Simulation summary

HSE06 predicts that near-interfacial O_i defect in an a-Al2O3/a-InGa3Zn2O8 stack (charge-dependent bonding (0: 1 Al + 1 O, -2: 3 Al), 5.4 Å within a-Al2O3 from interface 1) (remark: one site in one model; this method missed its lab check) has a Fermi level above the amorphous InGa3Zn2O8 VBM at which charge states 0 and -2 have equal formation energy of 1.98 eV, an E_c − E(0/-2), amorphous InGa3Zn2O8 of 0.88 eV, a Fermi level above the amorphous Al2O3 VBM at which charge states 0 and -2 have equal formation energy of 1.62 eV and an E_c − E(0/-2), amorphous Al2O3 of 3.82 eV.
r2SCAN predicts that oxygen-vacancy–sulfur complex near the interface of an amorphous HfO2 film on amorphous InGa3Zn2O8 (a-InGa3Zn2O8 side of interface 1, d = 0.7 Å) (remark: one site in one model; the glass itself may hold the carrier; includes a wider rearrangement of the stack; an unsure charge correction; the same calculation in HSE06 missed its lab check) has a Fermi level above the amorphous InGa3Zn2O8 VBM at which charge states +6 and 0 have equal formation energy of 1.57 eV.